At the rev-vdW-DF2 level, cyclo[CCH2CH2CHCHCH2CH2CH]* + O* → cyclo[CCCH2CH2CHCHCH2CH2]* + OH* on Ru(0001) shows a C-H distance in the transition state (breaking bond) of 1.45 Å, a H-O distance in the transition state (forming bond) of 1.27 Å, a magnitude of the transition state's imaginary frequency (rigid slab) of 1464 cm-1, a net Bader charge on the adsorbate in the transition state of -1.35 e and a zero-point correction to the forward barrier of -0.11 eV.
At the rev-vdW-DF2 level, Mo(111): cyclo[CH2CH2CH2CHCH]* → cyclo[CH2CH2CHCHCH]* + H* shows a C-H distance in the transition state (breaking bond) of 1.53 Å, a magnitude of the transition state's imaginary frequency (rigid slab) of 892 cm-1, a net Bader charge on the adsorbate in the transition state of -0.92 e and a zero-point correction to the forward barrier of -0.15 eV.